Crystal	Symmetry	System	Theory	Result
C4H16B5NO11	P1	+1.5% biaxial strain in (001), no Poisson relaxation	optB86b-vdW	calculated direct band gap 5.397 eV
AsCaP2	P-1	-	HSE	calculated direct band gap 1.473 eV; polycrystalline shear modulus in the Voigt-Reuss-Hill approximation 31.47 GPa; Hill-averaged Young's modulus 78.63 GPa; ν (Hill average) 0.249; longitudinal acoustic velocity (polycrystalline average) 5.252 km/s; aggregate shear-wave velocity V_S 3.034 km/s